Simulation summary

When the (110) surface of FeMn4Ta5 [P4/mmm] (8.6 Å thin film) is calculated with HSE06, the electronic density of states near the Fermi level (within about 0.2 eV) is 0.392 states/eV per atom, the degree of spin polarisation around E_F is -20.49 % and the largest single-site spin moment (m_max) is 3.338 μ_B.